Task: estimate the PET-MAD-S 1.6 (machine-learned potential) result for Rb$_2$TeCl$_4$I$_2$ (I4/m, #87).
Answer: compression modulus 9 GPa

Q: What does MACE-MPA-0 (machine-learned potential) give for CoNiZnGe (F$\bar{4}$3m, #216)?
A: The compression modulus is 167 GPa.

Task: estimate the PET-OMat-S (machine-learned potential) result for Ti$_8$Co$_5$Ir$_3$ (I4/mmm, #139).
Answer: compression modulus 174 GPa

Task: estimate the HSE06 result for Nb$_2$Ru (Fmmm, #69).
Answer: compression modulus 239 GPa

Task: estimate the PBEsol result for ScPtPdIn (F$\bar{4}$3m, #216).
Answer: compression modulus 150 GPa

Task: estimate the MACE-MPA-0 (machine-learned potential) result for MgAg2Cu (Fm-3m).
Answer: compression modulus 76 GPa

Q: What does SevenNet-l3i5 (machine-learned potential) give for Ag$_4$Au$_4$Sn (Imm2, #44)?
A: The compression modulus is 99 GPa.

Task: estimate the rVV10 result for ZrPtSSe$_3$ (Pm, #6).
Answer: compression modulus 41 GPa